Compound  System  Theory  Remark  Result
Si0.5Ge0.5(100)-(2×1) with the dangling bond of each dimer atom saturated by one Cl  reaction SiHCl3 → SiHCl2* + Cl* (opening one of the surface's Si-Ge bonds), surface cell area 1.22 nm²  r²SCAN+rVV10  this method missed its lab check on barriers; a lower path may exist; one random arrangement of the alloy  activation barrier (from the adsorbed state) 2.71 eV; transition-state energy (relative to the separated reactants) 2.43 eV
Mo interstitial in carbon-doped oxide (SiCOH) with CH3:Si = 2:3  ground-state site in each structural model, averaged over models  r2SCAN  not checked against measurements; the glass is a bond-switching model  transition level above valence band (+2/+1) 1.72 eV; transition level above valence band (+1/0) 3.61 eV
reaction Ru(dmbd)(CO)3* → Ru(dmbd)(CO)2* + CO* on Ru(0001) precovered with 7.5 O per nm²  1.59 nm² cell, dmbd: 2,3-dimethylbutadiene  harmonic transition-state theory on rev-vdW-DF2  this method missed its lab check on clean surfaces' barriers; an adsorbed state may be short-lived; may be too fast, as any rise to the separated fragments isn't counted  log10 of the forward rate constant in s⁻¹ (200 °C) 10.6; log10 of the forward rate constant in s⁻¹ (300 °C) 11.1; log10 of the forward rate constant in s⁻¹ (400 °C) 11.5
surface decomposition of CH3CHCHC* to CH3CCHC* + H* on the Al termination of θ-CuAl2(001)  -  harmonic transition-state theory on optB88-vdW//rev-vdW-DF2  the same calculation in rev-vdW-DF2 missed its lab check on barriers; the surface itself rearranges  log10 of the backward rate constant in s⁻¹ (300 °C, per site at unit coverages) 4.8